Simulation summary

compound  space group  case  method  remark  result
AgCu2(110) surface  I4/mmm  9.6 Å film  HSE  -  calculated band gap 0.00 eV
Rh2PdSi2(100) surface  P4/mbm  13.8 Å film  r²SCAN  -  work function 4.78 eV
Bi3SbS2Te4  Pm  -  r2SCAN+D3(BJ)  -  formation energy -0.28 eV per atom
Al3As2Sb(10-10) surface  P6_3mc  7.1 Å film  GW (G₀W₀@r2SCAN)  -  calculated band gap 2.07 eV
NbSn2PtTe4Se4  P2/m  -  r2SCAN+D3(BJ)  -  mean distance from Te to its 3 nearest neighbours 2.814 Å; mean distance from Se to its 3 nearest neighbours 2.691 Å
Co3Al  Fm-3m  (110) surface, 7.9 Å film  HISS  -  work function 4.39 eV
MgRh2Si  P4/mmm  Hg-on-Mg substitution, 1 in 8  HSE  -  density of states within about 0.4 eV of the Fermi level 0.223 states/eV per atom
Li2CdSiSe4  I-42m  -  r²SCAN  -  volume 23.9 Å³ per atom
Ca3RhZn3  P-1  -  HISS  -  density of states within about 0.4 eV of the Fermi level 0.462 states/eV per atom
CrV2WN4  P-6m2  S substituting for N (next to 3 V and 3 W), 1 in 16  rMS-RPBEl  doubtful: it includes the strain energy of another functional's geometry  substitution energy 2.87 eV
CoPt  -  (001) film, about 7 Å thick, with Pd for the outermost Pt  r²SCAN  -  calculated band gap 0.00 eV
TaRuPd2  P4/mmm  Ni substituting for Ru, 1 in 8  LDA  -  density of states within about 0.4 eV of the Fermi level 0.582 states/eV per atom